Simulation summary

bare Al(111), surface Al atom (bonded to 6 Al, and to Cl of the adsorbate; 0.6 Å above the adsorbate-free surface's top heavy atom; one of 2 alike) beside the adsorbed product of the step MoCl4* → MoCl3* + Cl* (earlier: MoCl5 dissociates at its bond to Cl), coverage 0.91 per nm²
functional: r2SCAN+rVV10
remark: the product may have lower forms
shortest Al–Al bond length: 2.64 angstrom
upper end of the Al–Al bond-length range: 2.87 angstrom
bond length between surface Al and adsorbate Cl: 2.34 angstrom